First-principles data

α-cristobalite SiO2(101) with 4.9 single silanols per nm², reaction O-H* + SiH2(NHtBu)2 → O-SiH(NHtBu)2* + H2 (first ligand exchange), 1.63 nm² cell by rev-vdW-DF2//r2SCAN+rVV10 (remark: not checked against measurements) => adsorption energy before reaction (negative if bound) -1.16 eV, reaction energy (from the separated reactants to the separated products) -1.99 eV, reaction energy (from the separated reactants to the adsorbed products, before desorption) -2.04 eV, desorption energy of the gaseous product 0.05 eV
Si(100)(2×1)-F, one F atop each dimer atom, etch step (*Si)SiF3 + HF(g) → *SiH + SiF4(g) (HF breaking the last Si-Si back bond; once the site has reacted with 2 F2; Ge in place of one of the site's Si neighbours), 1.18 nm² cell by rev-vdW-DF2//r2SCAN+rVV10 (remark: not checked against measurements) => adsorption energy before reaction (negative if bound) -0.20 eV, reaction energy (from the separated reactants to the separated products) -1.31 eV, reaction energy (from the separated reactants to the adsorbed products, before desorption) -1.63 eV, desorption energy of the gaseous product 0.32 eV
Si0.5Ge0.5(100)-(2×1) with one Cl per dimer atom, etch step (*Ge)(*GeCl)(*Si)SiCl + Cl2(g) → (*GeCl)(*Si)SiCl2 + *GeCl (Cl2 breaking the Si-Ge back bond), 1.22 nm² cell by HSE06-D3(BJ)//r2SCAN+rVV10 (remark: not checked against measurements; one random arrangement of the alloy) => adsorption energy before reaction (negative if bound) -0.21 eV, reaction energy (from the separated reactants to the product) -1.41 eV